Simulation summary

At the r2SCAN meta-GGA level, Mo2 Ti2 V1 (I4/mmm) (remark: the magnetic order is undecided) shows a magnetic moment per atom of 0.00 μB/atom.
According to r2SCAN meta-GGA, Cu2 Si1 Te3 (Cc) has a magnetic moment per atom of 0.00 μB/atom.
At the r2SCAN meta-GGA level, Mn4 S8 Zn1 (R3̄m) shows a magnetic moment per atom of 0.34 μB/atom.
At the DFT (PBEsol) level, Ge1 La1 Pt1 (I4₁md) shows a magnetic moment per atom of 0.00 μB/atom.
According to r2SCAN+rVV10, As1 Ta3 Te3 (P6₃/m) has a magnetic moment per atom of 0.00 μB/atom.
According to r2SCAN meta-GGA, Sr3MgSn3 (Pmmn) has a magnetic moment per atom of 0.00 μB/atom.
At the r2SCAN meta-GGA level, I6 O18 Pt1 Rb2 (R3̄) shows a magnetic moment per atom of 0.00 μB/atom.
According to r2SCAN meta-GGA, Ge1 Ho1 Si1 (Cmcm) (remark: 4f moments left out) has a magnetic moment per atom of 0.00 μB/atom.
At the DFT-LDA level, Ni2 Sb1 Te1 (P6̄m2) shows a magnetic moment per atom of 0.00 μB/atom.
According to HSE06 hybrid DFT, Ge2 Mg1 O7 Sr2 (P4̄2₁m) has a magnetic moment per atom of 0.00 μB/atom.
At the r2SCANh level, ordered CuAlTe₀.₅Se₁.₅ (C2) shows a magnetic moment per atom of 0.00 μB/atom.
According to DFT (PBEsol), Ru3Ge (P4/mmm) has a magnetic moment per atom of 0.00 μB/atom.
At the r2SCANh level, La7 O48 Sb8 Sc1 Ti8 (P312) shows a magnetic moment per atom of 0.00 μB/atom.
At the r2SCAN+U level, Cr1 F4 Sr1 (I4/mcm) (remark: the magnetic order is undecided) shows a magnetic moment per atom of 0.67 μB/atom.
According to r2SCAN meta-GGA, Fe3 Mn1 Ti2 (P6₃/mmc) has a magnetic moment per atom of 1.16 μB/atom.
According to r2SCAN+rVV10, Na1 O8 P2 Sb1 (R3̄) has a magnetic moment per atom of 0.00 μB/atom.
According to r2SCAN meta-GGA, La1 Nb2 O6 (P1̄) has a magnetic moment per atom of 0.00 μB/atom.
According to r2SCAN+rVV10, Ir7 Mn1 (Fm3̄m) has a magnetic moment per atom of 0.00 μB/atom.
At the r2SCAN meta-GGA level, Ge1 S1 Tm2 (I4₁/amd) (remark: 4f moments left out) shows a magnetic moment per atom of 0.00 μB/atom.
According to r2SCAN meta-GGA, Li4YAs2 (R-3m) has a magnetic moment per atom of 0.00 μB/atom.
According to r2SCAN+rVV10, Rb3Sb2Cl9 (Pnma) has a magnetic moment per atom of 0.00 μB/atom.
According to r2SCAN meta-GGA, Ca1 Ga1 O4 Sc1 (R3m) has a magnetic moment per atom of 0.00 μB/atom.
According to r2SCAN+rVV10, Cu1 Sc3 (Pnma) has a magnetic moment per atom of 0.00 μB/atom.
At the r2SCAN meta-GGA level, zircon-type lutetium arsenate shows a magnetic moment per atom of 0.00 μB/atom.